According to r2SCAN ΔSCF on HSE06+D3(BJ) geometries, an O atom (bonded to 4 Hf at 2.06 to 2.44 Å; 4.2 Å from the defect's centre; 4.1 Å into the amorphous HfO2 from the other interface) at an O vacancy (charge +2; 6.2 Å into the amorphous HfO2 from the interface) in a stack of amorphous HfO2 on monolayer WS2 (remark: atoms' shifts narrowly missed their lab check; one small model of the interface; includes a wider rearrangement of the stack) has an EB(O 1s, with defect) − EB(O 1s, same atom without defect) of 0.86 eV.

According to DD-PBE0 on HSE06 geometries, a defect pair of O incorporated on the N sublattice and Li incorporated on the Ga sublattice in hexagonal GaN (charge 0, spin 1/2, about Cs symmetry, nucleus: N with 4 Ga at 1.95 to 1.96 Å, 2.99 Å from the atom with the most spin, mean of 2 alike) has an isotropic hyperfine parameter A_iso of ¹⁴N of 3.54 MHz, a ¹⁴N dipolar HFCC A_dip (A∥ = A_iso + 2A_dip) of 2.67 MHz, a ¹⁴N nuclear quadrupole coupling constant of 0.25 MHz and a ∫(ρ↑ − ρ↓) dV over the atom's Voronoi cell of 0.047 electrons.